Calculated properties

Q: What does r2SCAN+rVV10 give for a small hole polaron in antimony(III) selenide [C2/m, no. 12] (remark: no self-trapped carrier was found)?
A: The self-trapping energy EST is 0.00 eV.

Task: estimate the DD-RSH-CAM result for a Mg dopant on an Al site (MgAl) in copper(I) tetrabromoaluminate [P-42c, no. 112] (remark: further charges may be stable).
Answer: acceptor level (0/-) above Ev 2.84 eV and acceptor level (0/-) below Ec 3.28 eV

Task: estimate the r2SCAN result for the (111) surface of Mg3ZnO4 [P4/mmm] (ending in ZnO over MgO, from the bulk band edges).
Answer: ionization potential (IP) 4.95 eV

Q: What does r2SCAN give for a randomly mixed alloy of CuSc0.9Ga0.1O2 [R-3m, no. 166]?
A: The avg. NN spacing (Sc–O) is 2.11 Å and the avg. NN spacing (Ga–O) is 2.01 Å.

Task: estimate the r2SCAN+rVV10 result for the tungsten diselenide (0001) surface [P6_3mc, no. 186] (outermost layer Se, subsurface W, Se and Se, from the bulk band edges).
Answer: ionization potential (IP) 5.12 eV
In the lab, WSe2 (P63/mmc) shows an ionisation energy of 5.3 eV ((0001) face, photoemission).

Task: estimate the r2SCAN+rVV10 with HSE06 band edges result for a Sb dopant on a Te site (SbTe) in F2O3Te2 [P-1, no. 2] (2i, frac. coords. 0.36 0.03 0.76, growth conditions minimizing the defect's E_form) (remark: further charges may be stable).
Answer: midgap formation energy 0.46 eV

Q: What does r2SCAN with HSE06 band edges give for Eu on Hg's site in AgCuHgSiS4 [I-4] (in the growth that favours it most)?
A: The midgap formation energy is 0.58 eV.

Q: What does r2SCAN+U give for the iron(III) tantalate (0 1 0) surface [P2/c, no. 13] (outermost layer 2 O, subsurface Fe)?
A: The outward relaxation of surface O atoms relative to the slab center is -0.01 Å.

Q: What does HSE06 give for the (110) surface of IrAs3 [Im-3] (ending in 2 As over Ir2As2, from the bulk band edges)?
A: The ionization potential (IP) is 4.71 eV.

Q: What does r2SCAN+rVV10 give for the CsCuSe3U (0 1 0) surface [Cmcm, no. 63] (outermost layer Cs, subsurface 2 Se)?
A: The azimuthally averaged tensile surface stress is -0.2 N/m.

Q: What does r2SCAN give for a randomly mixed alloy of Co2Mn0.75Nb0.25Ga [Fm-3m, no. 225]?
A: The avg. NN spacing (Co–Mn) is 2.48 Å and the avg. NN spacing (Co–Nb) is 2.50 Å.

Task: estimate the r2SCAN result for BaIr2O6 [P-31m, no. 162].
Answer: net spin moment 0.00 μB/atom

Q: What does r2SCAN give for the tin(IV) sulfide (2 1 0) surface [Fd-3m, no. 227] (outermost layer 0.5 S (out of SnS2), subsurface SnS1.5 (out of SnS2) and SnS2)?
A: The outward relaxation of surface S atoms relative to the slab center is 0.08 Å.

Q: What does r2SCAN+rVV10 with HSE06 band edges give for Tb substituting for Ag in AgMg2InSe4 [Cm] (remark: further charges may be stable)?
A: The number of unpaired electrons outside 4f shells in charge state +2 is 0.00 and the number of unpaired electrons outside 4f shells in charge state +1 is 1.

Q: What does r2SCAN+rVV10 give for Ca2Zn2Bi3 [C2/m]?
A: The heat of formation is -0.54 eV/atom.

Q: What does r2SCAN give for the Al5Ba5Si (10-10) surface [P-6m2, no. 187] (outermost layer a half-occupied layer of Ba, subsurface 2 Al and, on the other side, outermost layer a half-occupied layer of Ba, subsurface Al)?
A: The surface energy averaged over both terminations is 0.65 J m⁻² and the mean direction-averaged surface stress (tensile positive) is 0.5 N/m.

Task: estimate the r2SCAN with HSE06 band edges result for a N dopant on an O site (NO) in β-AlGaO3 (4i, frac. coords. 0.5 0 0.24, growth conditions minimizing the defect's E_form).
Answer: E_f(q = +1, EF = E_VBM) 0.92 eV, E_f(q = 0, EF = E_VBM) 2.19 eV and E_f(q = -1, EF = E_VBM) 5.33 eV

Q: What does r2SCAN+U give for the AlCrO6Sb (1 0 0) surface [P4_2nm, no. 102] (outermost layer 3 O, subsurface AlCrSb)?
A: The surface energy per unit area is 1.42 J m⁻².

Task: estimate the r2SCAN result for S interstitial migration in zinc(II) selenide (q=0).
Answer: ΔEm for 3D migration 0.28 eV

Task: estimate the HSE06 result for O vacancy in CsSb(PO4)2 [P-3] (site 2d at 1/3 2/3 0.15) (remark: further charges may be stable).
Answer: double donor level (2+/+) above Ev 1.73 eV, double donor level (2+/+) below Ec 3.51 eV, donor level (+/0) above Ev 2.13 eV and donor level (+/0) below Ec 3.11 eV

Q: What does r2SCAN give for the CaIr2O9Sr3 (1 0 0) surface [P2_1/c, no. 14] (outermost layer a half-occupied layer of Ca, subsurface O and Sr)?
A: The vacuum work function is 1.99 eV.

Task: estimate the r2SCAN with HSE06 band edges result for S on P's site in Li4SrP2 [R-3m] (in the growth that favours it most).
Answer: E_f(q = +1, EF = E_VBM) -0.94 eV and E_f(q = 0, EF = E_VBM) 0.68 eV

Task: estimate the r2SCAN result for the (10-10) surface of YZn5 [P6/mmm] (ending in half a plane of Zn over YZn).
Answer: vacuum work function 4.06 eV

Task: estimate the HSE06 result for the (010) surface of Ba2TiS4 [P21/m] (ending in S over Ba2TiS2, from the bulk band edges).
Answer: ionization potential (IP) 6.45 eV

Task: estimate the r2SCAN with HSE06 band edges result for an Al-on-S antisite defect (AlS) in strontium thioaluminate [Fddd, no. 70] (Wyckoff position 32h (0.0, 0.25, 0.67), at the chemical potential limit most favourable to the defect) (remark: further charges may be stable).
Answer: midgap formation energy 3.44 eV

Q: What does HSE06 give for a K dopant on a Ba site (KBa) in Ba3O9Sc4 [R-3m, no. 166] (6c (0, 0, 0.42)) (remark: further charges may be stable)?
A: The donor level (+/0) above Ev is 0.28 eV, the donor level (+/0) below Ec is 4.67 eV, the acceptor level (0/-) above Ev is 0.34 eV and the acceptor level (0/-) below Ec is 4.62 eV.

Task: estimate the r2SCAN+rVV10 result for the GaK2NaP2 (0 1 1) surface [Ibam, no. 72] (outermost layer P, subsurface K).
Answer: calculated electronic band gap of the surface 1.60 eV

Task: estimate the r2SCAN with HSE06 band edges result for the H interstitial (H_i) in Cd7MgO8 [P3m1, no. 156] (growth conditions giving the lowest defect formation energy).
Answer: midgap formation energy -0.53 eV

Task: estimate the r2SCAN+rVV10 with HSE06 band edges result for a Sb dopant on a Se site (SbSe) in Ba2Se2Te [I4/mmm, no. 139] (remark: further charges may be stable).
Answer: zero-phonon line for electron capture in charge state 0 1.04 eV, relaxation energy E_rel (electron capture, initial charge 0) 0.34 eV, mean phonon energy Eph for capture of an electron by the 0 charge state 14 meV, Huang–Rhys factor (lower bound) for electron capture in the 0 charge state 24.0, classical NMP barrier (e⁻ capture, initial charge state 0) 0.36 eV and vertical emission energy for radiative electron capture by the 0 state 0.70 eV

Task: estimate the r2SCAN with HSE06 band edges result for interstitial Mg in MgS [R3m] (in the growth that favours it most) (remark: further charges may be stable).
Answer: E_f(q = +2, EF = E_VBM) -4.21 eV, E_f(q = +1, EF = E_VBM) -0.52 eV and E_f(q = 0, EF = E_VBM) 3.56 eV

Q: What does r2SCAN with HSE06 band edges give for a Ti dopant on a Ta site (TiTa) in strontium gallium tantalate [I4/m, no. 87]?
A: The zero-phonon line for electron capture in charge state 0 is 4.76 eV, the relaxation energy E_rel (electron capture, initial charge 0) is 1.05 eV, the mean phonon energy Eph for capture of an electron by the 0 charge state is 54 meV, the Huang–Rhys factor (lower bound) for electron capture in the 0 charge state is 19.3, the classical NMP barrier (e⁻ capture, initial charge state 0) is 3.28 eV and the vertical emission energy for radiative electron capture by the 0 state is 3.71 eV.

Q: What does HSE06 give for a randomly mixed alloy of Y0.5Pr0.5VO3 [Pnma, no. 62] (remark: 4f levels left out)?
A: The calculated electronic band gap is 2.41 eV.